Simulation summary

TiSiO4 [Cmmm], -1% biaxial strain in the (001) plane | PBE | energy relative to the unstrained cell: 2.707 meV/atom | mean in-plane stress, positive in tension: -4.316 GPa
ordered CdS0.5Se0.5 [P-4m2], (110)-plane biaxial strain: +3% | MACE-MPA-0 (machine-learned potential) | energy relative to the unstrained cell: 5.035 meV/atom | mean in-plane stress, positive in tension: 0.922 GPa
In3GaN4 [Pm], +1% biaxial strain in the (010) plane | PBEsol | energy relative to the unstrained cell: 2.082 meV/atom | mean in-plane stress, positive in tension: 2.490 GPa
Cr1 Ga4 [C2/m], (001)-plane biaxial strain: +2% | PET-OMat-S (machine-learned potential) (remark: doubtful: it relaxed to a cell whose proportions differ from the given one's by over 8%) | energy relative to the unstrained cell: 5.528 meV/atom | mean in-plane stress, positive in tension: 2.449 GPa
HfTi4N5 [R-3m], -2% biaxial strain in the (0001) plane | PET-OMAD-S (machine-learned potential) | energy relative to the unstrained cell: 10.86 meV/atom | mean in-plane stress, positive in tension: -9.272 GPa
Bi1 Sb1 Se1 Te2 [C2/m], (100)-plane biaxial strain: -1.5% | PBE+D3(BJ) | energy relative to the unstrained cell: 3.461 meV/atom | mean in-plane stress, positive in tension: -1.142 GPa
Bi2 Sb4 Se6 Te3, two-dimensional structure, biaxial in-plane strain ε = +2.4% | PET-OMat-S (machine-learned potential) | energy relative to the unstrained cell: 7.680 meV/atom | mean in-plane stress, positive in tension: 1.602 N/m
As2 Co1 Mn1 Sr1 [I-4m2], +1.6% (001) biaxial strain, out-of-plane dimension fixed | MACE-MPA-0 (machine-learned potential) | energy relative to the unstrained cell: 4.536 meV/atom | mean in-plane stress, positive in tension: 2.305 GPa
Co1 Fe1 Ni1 Pt1 [Pmmm], (010)-plane biaxial strain: +2.4% | PET-OMat-S (machine-learned potential) | energy relative to the unstrained cell: 8.956 meV/atom | mean in-plane stress, positive in tension: 4.655 GPa
ordered In0.5Ga0.5P [Cm], uniaxial strain ∥ [100]: +1.5%, transverse dimensions constant | PET-OMat-S (machine-learned potential) | energy relative to the unstrained cell: 2.039 meV/atom | uniaxial stress, positive in tension: 1.805 GPa
Ge1 Na2 S4 Sr1 [I-42m], under uniaxial strain of +3% in the [001] direction | r2SCAN | energy relative to the unstrained cell: 2.892 meV/atom | uniaxial stress, positive in tension: 1.280 GPa
In1 N7 Sc6 [R-3m], (0001)-plane biaxial strain: -3% | MACE-MPA-0 (machine-learned potential) | energy relative to the unstrained cell: 32.83 meV/atom | mean in-plane stress, positive in tension: -15.81 GPa
ordered W0.5Mo0.5O3 [Pc], shear strain of +2.4% between the [001] and [010] directions | SevenNet-0 (machine-learned potential) | energy relative to the unstrained cell: 0.923 meV/atom | shear stress: 0.864 GPa
ErNbO4 [I-4m2], +2% biaxial strain in the (001) plane, other dimensions held | SevenNet-l3i5 (machine-learned potential) | energy relative to the unstrained cell: 13.78 meV/atom | mean in-plane stress, positive in tension: 7.035 GPa
β-NaS [P63/mmc], (0001)-plane biaxial strain: -0.5% | PBE | energy relative to the unstrained cell: 0.249 meV/atom | mean in-plane stress, positive in tension: -0.362 GPa
RuCS [Pmn21], -1.2% biaxial strain in the (100) plane | PET-MAD-S 1.6 (machine-learned potential) | energy relative to the unstrained cell: 6.002 meV/atom | mean in-plane stress, positive in tension: -7.023 GPa